First-principles data

With vdW-DF3-opt1, we obtain for IrRhIn₂ (space group #123) a density of states within about 0.2 eV of the Fermi level of 0.444 states/eV per atom and a mean Fermi velocity of 4.895 10⁵ m/s.
Calculations on HfRuPdGa (space group I-4m2) with DFT-r2SCAN yield a density of states within about 0.2 eV of the Fermi level of 0.255 states/eV per atom, a mean Fermi velocity of 7.208 10⁵ m/s, a Drude plasma energy (mean over directions) of 4.803 eV, a Drude plasma energy (in the basal plane) of 1.742 eV, a Drude plasma energy (along c) of 7.946 eV and a resistivity times mean free path, ρλ (mean over directions) of 16.14 10⁻¹⁶ Ω m².
Calculations on CaAuZn3 (space group I4mm) with DFT-PBEsol yield a density of states within about 0.2 eV of the Fermi level of 0.452 states/eV per atom.
Calculations on TaRuCoMg (space group F-43m) with r2SCAN+rVV10 yield a density of states within about 0.2 eV of the Fermi level of 0.130 states/eV per atom.
Calculations on Sc₂PdAg (space group #123) with BEEF-vdW yield a density of states within about 0.2 eV of the Fermi level of 0.920 states/eV per atom and a mean Fermi velocity of 4.185 10⁵ m/s.
Calculations on TiCu2 (space group Cmcm) with PBEsol+SOC yield a density of states within about 0.2 eV of the Fermi level of 0.569 states/eV per atom.
Calculations on Cd₃GeN (space group #221) with DFT-HSE06 yield a density of states within about 0.2 eV of the Fermi level of 0.408 states/eV per atom.
With vdW-DF3-opt1, we obtain for rhombohedral bismuth (space group #166) a density of states within about 0.2 eV of the Fermi level of 0.113 states/eV per atom.
Calculations on Sc₂Ru₃Al (space group #65) with WC yield a density of states within about 0.2 eV of the Fermi level of 0.899 states/eV per atom.
With optB88-vdW, we obtain for TiRh (space group #10) a density of states within about 0.2 eV of the Fermi level of 0.989 states/eV per atom.
With DFT-HSE06, we obtain for NbMoCN (space group #160) (pressure: 10 GPa) a density of states within about 0.2 eV of the Fermi level of 0.273 states/eV per atom and a mean Fermi velocity of 6.936 10⁵ m/s.
Calculations on HfTiAl2 (space group P4/mmm) (+3% shear strain between [001] and [110]) with DFT-PBEsol yield a density of states within about 0.2 eV of the Fermi level of 0.823 states/eV per atom, a mean Fermi velocity of 4.056 10⁵ m/s, an energy relative to the unstrained cell of 5.374 meV/atom and a shear stress of 3.361 GPa.
Calculations on NbVAu2 (space group P4/mmm) (-0.75% biaxial strain in the (110) plane) with DFT-HSE06 yield a density of states within about 0.2 eV of the Fermi level of 0.604 states/eV per atom, a mean Fermi velocity of 4.734 10⁵ m/s, an energy relative to the unstrained cell of -0.237 meV/atom and a mean in-plane stress, positive in tension of -1.086 GPa.
With DFT-PBEsol, we obtain for Cd4Bi (space group P-3m1) a density of states within about 0.2 eV of the Fermi level of 0.387 states/eV per atom.
Calculations on CaSe₂ (space group #63) with r2SCAN+D3(BJ) yield a density of states within about 0.2 eV of the Fermi level of 0.429 states/eV per atom.
With TM, we obtain for BaNi3Li2 (space group P6/mmm) (on the lattice of BaNi3Zn2) a density of states within about 0.2 eV of the Fermi level of 0.427 states/eV per atom and a largest spin moment on one atom of 0.000 μB.
Calculations on ZnLaScCd (space group #119) (in the MgLaScCd lattice) with DFT-r2SCAN yield a density of states within about 0.2 eV of the Fermi level of 1.139 states/eV per atom and a mean Fermi velocity of 2.832 10⁵ m/s.
With r2SCAN+SOC, we obtain for TiPtZn (space group P4/nmm) a density of states within about 0.2 eV of the Fermi level of 0.530 states/eV per atom.
With OFR2, we obtain for TiSnS₃Se (space group #6) (pressure: 8 GPa) a density of states within about 0.2 eV of the Fermi level of 0.217 states/eV per atom.
Calculations on CaCu₂Sn (space group #166) with DFT-HSE06 yield a density of states within about 0.2 eV of the Fermi level of 0.186 states/eV per atom, a shear modulus (Hill average) of 28.79 GPa, a Young's modulus (Hill average) of 72.52 GPa, an elastic constant C11 of 140.7 GPa, an elastic constant C12 of 54.42 GPa and an elastic constant C13 of 18.63 GPa.
With DFT-PBEsol, we obtain for Cr3Si-type V₃Pt (ε_[110] = +0.75%, uniaxial) a density of states within about 0.2 eV of the Fermi level of 1.425 states/eV per atom, an energy relative to the unstrained cell of 0.613 meV/atom and a uniaxial stress, positive in tension of 1.904 GPa.
With DFT-HSE06, we obtain for CaAl2Ge2 (space group P-3m1) a density of states within about 0.2 eV of the Fermi level of 0.041 states/eV per atom.
With DFT-HSE06, we obtain for Re2GaC (space group R3m) a density of states within about 0.2 eV of the Fermi level of 0.606 states/eV per atom and a mean Fermi velocity of 4.104 10⁵ m/s.
With rev-vdW-DF2, we obtain for NbGe₂ (niobium digermanide) (space group #70) a density of states within about 0.2 eV of the Fermi level of 0.450 states/eV per atom.
Calculations on Ru5Ir (space group P-62m) with DFT-PBEsol (remark: doubtful) yield a density of states within about 0.2 eV of the Fermi level of 0.750 states/eV per atom.
Calculations on ZrMoS₃Te (space group #156) with DFT (LDA) yield a density of states within about 0.2 eV of the Fermi level of 0.501 states/eV per atom.
When unstrained MnGaGe (Cu2Sb type, P4/nmm) is measured, the ordered moment is 1.66 μB (for Mn, M(I) site). Calculations on MnGaGe (space group #129) (-2.4% biaxial strain parallel to (100)) with rVV10 yield a density of states within about 0.2 eV of the Fermi level of 0.589 states/eV per atom, a spin polarisation near the Fermi level of -41.46 % and a largest spin moment on one atom of 1.824 μB.
With DFT-r2SCAN, we obtain for MgRuPdIn (space group F-43m) (-2.4% biaxial strain in the (111) plane, other dimensions held) a density of states within about 0.2 eV of the Fermi level of 0.370 states/eV per atom, a mean Fermi velocity of 6.267 10⁵ m/s, an energy relative to the unstrained cell of 21.42 meV/atom and a mean in-plane stress, positive in tension of -9.556 GPa.
Calculations on GePdNi₂Si₂ (space group #99) (in the PtPdNi₂Si₂ lattice) with DFT-r2SCAN yield a density of states within about 0.2 eV of the Fermi level of 0.405 states/eV per atom, a Drude plasma energy (mean over directions) of 5.389 eV, a Drude plasma energy (in the basal plane) of 5.250 eV, a Drude plasma energy (along c) of 5.656 eV, a resistivity times mean free path, ρλ (mean over directions) of 10.65 10⁻¹⁶ Ω m² and a resistivity times mean free path, ρλ (in the basal plane) of 10.99 10⁻¹⁶ Ω m².
With DFT-PBEsol, we obtain for SrHg₂Si₂ (space group #139) a density of states within about 0.2 eV of the Fermi level of 0.344 states/eV per atom.
Calculations on SrMg2Si2 (space group I4/mmm) (on the lattice of BaMg2Si2) with DFT-PBEsol yield a density of states within about 0.2 eV of the Fermi level of 0.280 states/eV per atom, a Drude plasma energy (in the basal plane) of 2.984 eV, a Drude plasma energy (along c) of 3.110 eV and a resistivity times mean free path, ρλ (in the basal plane) of 31.93 10⁻¹⁶ Ω m².
With SCAN, we obtain for Ti₃VC₂N₂ (space group #166) a density of states within about 0.2 eV of the Fermi level of 0.387 states/eV per atom.